First-principles data

Ca₃SbI₃ (Pm-3m, no. 221) by r²SCAN+rVV10 => formation energy -1.65 eV per atom
TiTa₃B₄ (Pmm2, no. 25) by r²SCAN+rVV10 => density 11.98 g/cm³, energy above competing phases -9 meV/atom, cohesive energy 7.82 eV/atom, states at Fermi level 0.22 per eV per atom